Compound, Case, Method, Remark, ¹⁷O quadrupolar coupling constant C_Q [MHz]
a-InGaZnO4, "O atom (bonded to 1 In, 1 Ga and 1 Zn at 1.82 to 2.10 Å) (the lower in coupling of 2 such), defect-free, melt-quenched sample 5", r²SCAN with semicore states, such values missed their lab check; a learned potential made the glass, 5.70